Calculated properties

## Sc12Ni6P (Im-3)
DFT (r2SCAN) results
reflectance (450 nm): 50 %
reflectance (550 nm): 52 %
reflectance (633 nm): 50 %
reflectance (650 nm): 49 %

## RhPdZnSn (I-4m2)
DFT (r2SCAN) results
reflectance (450 nm): 44 %
reflectance (550 nm): 39 %
reflectance (633 nm): 45 %
reflectance (650 nm): 47 %

## MgPtZn (P-62m)
DFT (r2SCAN) results
reflectance (450 nm): 57 %
reflectance (550 nm): 73 %
reflectance (633 nm): 76 %
reflectance (650 nm): 77 %

## NbSi (Cmcm)
DFT (r2SCAN) results
reflectance (450 nm): 45 %
reflectance (550 nm): 51 %
reflectance (633 nm): 52 %
reflectance (650 nm): 52 %

## Th2OsAg (P2_1/m)
DFT (r2SCAN) results
reflectance (450 nm): 53 %
reflectance (550 nm): 53 %
reflectance (633 nm): 53 %
reflectance (650 nm): 54 %

## LaCeHgO2 (I4mm)
DFT (r2SCAN) results
reflectance (450 nm): 25 %
reflectance (550 nm): 24 %
reflectance (633 nm): 30 %
reflectance (650 nm): 31 %

## Sc5BeAl4 (P4/mmm)
DFT (r2SCAN) results
reflectance (450 nm): 54 %
reflectance (550 nm): 57 %
reflectance (633 nm): 57 %
reflectance (650 nm): 56 %

## Ca2Au9Zn3 (C222)
DFT (r2SCAN) results
reflectance (450 nm): 64 %
reflectance (550 nm): 69 %
reflectance (633 nm): 71 %
reflectance (650 nm): 71 %

## Ti6Sb2P (P-62m)
DFT (r2SCAN) results
reflectance (450 nm): 45 %
reflectance (550 nm): 48 %
reflectance (633 nm): 59 %
reflectance (650 nm): 61 %

## NbNiB2 (Pnma)
DFT (r2SCAN) results
reflectance (450 nm): 45 %
reflectance (550 nm): 53 %
reflectance (633 nm): 55 %
reflectance (650 nm): 56 %

## Am3Si4 (Immm)
DFT (r2SCAN) results
reflectance (450 nm): 42 %
reflectance (550 nm): 44 %
reflectance (633 nm): 45 %
reflectance (650 nm): 46 %

## Sc4Sn3 (I-43d)
DFT (r2SCAN) results
reflectance (450 nm): 45 %
reflectance (550 nm): 48 %
reflectance (633 nm): 53 %
reflectance (650 nm): 54 %